DFT results

Formula  Space group  System  Theory  Remark  Result
La2Sc3P4As  Imm2  +2.4% biaxial strain in the (010) plane  AM05  -  DOS within ~0.2 eV of EF 0.124 states/eV per atom
Ge3Si11  R3m, no. 160  -  WC  doubtful: it includes the strain energy of another functional's geometry  heat of formation 0.01 eV/atom